Calculations on rhombohedral Sc4AuAg2Cd [R-3m] (under uniaxial strain of +1% in the [0001] direction) with DFT (PBEsol) yield a density of states within about 0.2 eV of the Fermi level of 0.891 states/eV per atom, an energy relative to the unstrained cell of 0.892 meV/atom and a uniaxial stress, positive in tension of 1.354 GPa.
With r2SCAN meta-GGA, we obtain for rhombohedral Ti7Sn4 [R-3m] a computed band gap of 0.00 eV.
Calculations on orthorhombic AgZn5 [Cmmm] with LDA (VWN) yield a density of states within about 0.2 eV of the Fermi level of 0.298 states/eV per atom.
Calculations on BeCd3S4 [I-42m] (+2% uniaxial strain along [110], other dimensions held) with AM05 yield a mean electron effective mass of 0.18 m_e.
With DFT-LDA, we obtain for triclinic C6H4ClNO2 [P-1] (external pressure of 4.5 GPa) a hole mass (harmonic mean over directions) of 1.733 m_e.
With HSE06+D3, we obtain for triclinic HfS2I2 [P-1] a volume of 31.2 Å³/atom.
With AK13, we obtain for cubic Fr2KAlCl6 [Fm-3m] a median energy of the optical transitions of 13.29 eV.
Calculations on trigonal Co6N [P-31m] (ferromagnetic order) with DFT-LDA yield a net magnetic moment of 1.15 μB/atom.